First-principles data

Calculations on monoclinic In2TeS4 (space group C2/m) with LDA yield a theoretical smallest direct gap of 1.100 eV.

Calculations on rhombohedral LaPdAs2 (space group R-3m) with r2SCAN (remark: doubtful: it relaxed to a cell whose proportions differ from the given one's by over 8%) yield a D(E) averaged from about 0.2 eV below to about 0.2 eV above EF of 0.735 states/eV per atom, a mean Fermi speed of 4.651 10⁵ m/s, a VRH shear modulus G of 9.87 GPa, a VRH-averaged elastic modulus E of 28.59 GPa, an elastic stiffness coefficient c11 of 142.1 GPa and an elastic stiffness coefficient c12 of 83.30 GPa.

With r²SCAN+D3(BJ)-ATM, we obtain for orthorhombic Ca2ThS4 (space group Cmmm) (uniaxially strained by -4.5% along [001], zero transverse strain) a lowest optical phonon frequency at Γ (imaginary shown as negative) of 62.99 cm-1, an ε∞ (isotropic average) of 4.717 and a long-wavelength refractive index n∞ averaged over polarisation directions of 2.172.

With LDA, we obtain for PtRh (space group R-3m) an average volume per atom of 14.0 Å^3/atom.

Calculations on GeHgSeTe (space group P-6m2) with HSE06 yield a D(E) averaged from about 0.2 eV below to about 0.2 eV above EF of 0.057 states/eV per atom.

Calculations on monoclinic Nb3Ge5As (space group C2) with r²SCAN+SOC yield a theoretical band gap Eg of 0.00 eV.

With HSE03, we obtain for tetragonal Ti4RuCu (space group P4/mmm) an average volume per atom of 15.3 Å^3/atom.

Calculations on L10 NiPd (space group P4/mmm) with optB88-vdW yield a theoretical band gap Eg of 0.00 eV.

Calculations on tetragonal LaCoP (space group I4_1md) ((001) in-plane biaxial strain of -1.6%) with PBEsol yield a lowest optical phonon frequency at Γ (imaginary shown as negative) of 87.23 cm-1.

Calculations on Y2B2O4SeS (space group Cm) with r²SCAN+D3(BJ) yield an ε∞ (isotropic average) of 3.781 and a long-wavelength refractive index n∞ averaged over polarisation directions of 1.944.

With PBEsol, we obtain for tetragonal Ti6Co4CuAg (space group I4/mmm) an enthalpy of formation of -0.26 eV per atom.

With PBEsol+D3(BJ), we obtain for cubic Rb2SCl6 (space group Fm-3m) (uniaxially strained by +1% along [111], zero transverse strain) (remark: without LO-TO splitting) a highest Γ-point phonon frequency of 360 cm-1.